Calculated properties

Q: What does DFT-r2SCAN give for oxygen vacancy near the SiO2/Si(111) interface (2.4 Å deep in amorphous SiO2 measured from interface 1, site bonded to 2 Si atoms, Fermi level at the VBM of Si, O2 molecules as reservoir) (remark: one site in one model; not checked against measurements)?
A: The formation energy for a defect charge of 0 is 5.49 eV.

Q: What does RPBE on r²SCAN+rVV10 geometries give for a wurtzite-phase AlN(0001) film with top and bottom WSi2(110) electrodes shorted together (8 cation planes thick, tetragonal WSi2 strained to fit the film, abrupt single-domain model, polarized from bottom to top, with one N moved from the film's outermost layer into the electrode at the bottom interface, one per 75 Å², neutral cell) (remark: not checked against measurements; an electrode reconstructed)?
A: The energy cost of moving the N atom from the film into the electrode is 2.82 eV.

Task: estimate the DFT-PBEsol result for Co interfacial diffusion along the coincidence boundary between Cu(111) and 3C-SiC(111) terminated by Si (commensurate 13:9 interface supercell, rotated 13.9°, SiC strained -1.4%/-1.4%) (remark: the same calculation in r2SCAN missed its lab check; an idealized interface).
Answer: E_seg relative to the most stable bulk Cu site (negative = bound) -0.46 eV

Q: What does r²SCAN on HSE06 geometries give for Mo on C's site in C (space group Fd-3m) (charge +1, spin 1/2, about C2v symmetry, nucleus: C with 4 C at 1.54 to 1.56 Å, 2.94 Å from the atom with the most spin, mean of 4 alike) (remark: in a test radical the isotropic part was over 25% off the all-electron value)?
A: The A_iso(¹³C) is 1.02 MHz and the ¹³C anisotropic hyperfine parameter b (A∥ = a + 2b) is 0.77 MHz.

Task: estimate the r²SCAN molecular dynamics result for the recoil ejection of Hf from the surface of hydroxylated monoclinic HfO2(-111), with 2.3 terminal OH, 2.3 bridging OH and 2.3 H2O per nm² (kick along the outward normal to the Hf atom, which has 6 Hf-O bonds to the surface and lies 2.31 Å below the highest atom, 1.31 nm² cell at 0 K, one trajectory after a recoil of 20.85 eV, the departing fragment being the kicked atoms with any ligands that hung on them, less any that have broken away) (remark: may be off, as the trajectory didn't conserve energy well).
Answer: greatest force pulling the departing fragment back 8.19 eV/Å and rise of the departing fragment at the maximum attractive force 1.06 Å

Q: What does ωB97M-V/C-PCM//B3LYP-D4 give for the aqueous cleavage of the Si-N bond of Si(SiH3)2(NH2)-NHSiH3 (a cluster model of silicon-rich nitride) by HF with H3O⁺ (3 further explicit waters, etchant at 1 mol/L, its parts already together, associative path) (remark: this method missed its lab check)?
A: The complexation free energy at 25 °C (reactant complex minus separated reactants) is -32.6 kJ/mol, the G(TS1) − ΣG(isolated reactants) at 25 °C (Si–F bond formation and 2 H transfers) is -17.6 kJ/mol, the free energy of intermediate 1 (adduct) at 25 °C with respect to the separated reactants is -43.9 kJ/mol, the free energy of the hydrogen-transfer transition state TS2 with respect to the isolated reactants at 25 °C is -43.2 kJ/mol, the relative free energy at 25 °C of the adduct formed as the second intermediate, with the sum of the isolated reactants set to zero is -66.1 kJ/mol and the Gibbs energy ΔG of the post-reactive complex relative to the reactants at infinite separation (25 °C) is -103.4 kJ/mol.

Task: estimate the rev-vdW-DF2 result for Zr(CH3C(CH2)CH3)CpCl2 adsorbed on Al-terminated D023-ZrAl3(110) (remark: a bond is so stretched that an adsorbate may be little more than its pieces; some starts fell apart, so it may be short-lived).
Answer: net Bader charge of the adsorbate -1.94 e, adsorbate-induced work function change, one adsorbate per 2.45 nm² -0.20 eV and highest-frequency harmonic mode of the adsorbate 3156 1/cm

Task: estimate the rev-vdW-DF2 result for the reaction Mo(PhEt)2* → Mo(PhEt)* + PhEt* on Mo(321) (PhEt: ethylbenzene) (remark: this method missed its lab check; an adsorbate's ring lies on the surface, and has nearly left its metal; the barrier may be too low, as DFT didn't follow the whole path).
Answer: activation energy from the adsorbed reactant 0.33 eV